PBEsol predicts that MnFeGe [P6_3/mmc] (+0.5% (0001) biaxial strain) has an average volume per atom of 11.8 Å3/atom.